{"compound": "Co2Ni9As", "space_group": "P4/mmm", "system": "-1.6% biaxial strain in the (001) plane", "method": "r2SCAN", "density of states within about 0.4 eV of the Fermi energy [states/eV per atom]": 0.945, "spin polarisation of the electronic states near the Fermi level [%]": -65.50, "largest single-site spin moment (m_max) [μB]": 2.015}
{"compound": "AgCdAlTe3", "space_group": "Cm", "system": "-0.8% biaxial strain in the (001) plane", "method": "r2SCAN", "cell volume per atom [A^3/atom]": 32}
{"compound": "NiCuAl", "space_group": "Imma", "system": "at 6 GPa", "method": "EAM (force field)", "cell volume per atom [A^3/atom]": 13}
{"compound": "Cu3NiTi2", "space_group": "Cmmm, no. 65", "method": "r2SCAN", "cell volume per atom [A^3/atom]": 13}
{"compound": "Al2Mn3Sn", "space_group": "Cmmm, no. 65", "method": "HSEsol", "calculated bandgap energy [eV]": 0.0}
{"compound": "Al2CuNi", "space_group": "Imm2, no. 44", "method": "r2SCAN", "d_max from Al to its first coordination shell [angstrom]": 2.746}
{"compound": "InSbSeTe2", "space_group": "R3m, no. 160", "system": "at 8 GPa", "method": "rev-vdW-DF2", "cell volume per atom [A^3/atom]": 26}
{"compound": "Cu5Ir3", "space_group": "P4mm, no. 99", "method": "r2SCAN", "density of states within about 0.2 eV of the Fermi energy [states/eV per atom]": 0.952}